{"compound": "Zr₆FeBi₂", "space_group": "P31m, #157", "system": "neutral vacant zirconium site (14-fold site), 27 atoms/cell", "method": "r2SCAN+SOC", "density of electronic states g(E) within roughly 0.4 eV on either side of the Fermi level [states/eV per atom]": 0.847}
{"compound": "(010)-oriented Sr₂CeO₄ surface", "space_group": "Pbam, #55", "system": "15.4 Å thick layer", "method": "DFT-r2SCAN", "E_vac − E_VBM [eV]": 4.31}
{"compound": "CsRhSeS", "space_group": "R3m", "method": "DFT-r2SCAN", "cell volume per atom [Å^3/atom]": 24.0}
{"compound": "Sc₅SiS₄", "space_group": "I4/m, #87", "method": "DFT (LDA)", "ΔH_f [eV atom⁻¹]": -1.99}